formula & space group & functional & energy separation ΔE to the next valence band [eV] \\
\hline
Cs$_{3}$KCdCl$_{6}$ & R-3c & r²SCAN+rVV10 & 0.00 \\
SrCeAs$_{2}$ & P6$_{3}$/mmc & r²SCAN+rVV10 & 0.11 \\
Tl$_{5}$SbSe$_{4}$ & C2/m & r²SCAN+rVV10 & 0.45 \\
AuScSnS$_{3}$ & Cmcm & DFT (r2SCAN) & 0.26 \\
Sr2ZnSbN & P21/m & r²SCAN+rVV10 & 0.59 \\
Li$_{2}$Ag$_{4}$P$_{6}$O$_{18}$·2H$_{2}$O & P-1 & DFT (r2SCAN) & 0.14 \\
K4US5 & I4 & r²SCAN+rVV10 & 0.36 \\
Cs$_{2}$Zr(PO$_{4}$)$_{2}$ & P-3m1 & DFT (r2SCAN) & 0.00 \\
C$_{18}$H$_{17}$ClFNOS & P2$_{1}$ & r²SCAN+rVV10 & 0.00 \\
VO(PO$_{4}$) & P4/nmm & r²SCAN+rVV10 & 0.83 \\
C13H11ClN2O2 & P-1 & r²SCAN+rVV10 & 0.01 \\
Ra3Ti2O7 & I4/mmm & DFT (r2SCAN) & 0.00 \\
LiNd$_{6}$O$_{4}$(BO$_{3}$)$_{3}$F$_{2}$ & C2/c & DFT (r2SCAN) & 0.00 \\
MgSeO3 & Pnma & DFT (r2SCAN) & 0.00 \\
KBaAsS3 & P21/c & r²SCAN+rVV10 & 0.00 \\
CsTlZnBr$_{4}$ & P2$_{1}$/m & r²SCAN+rVV10 & 0.22 \\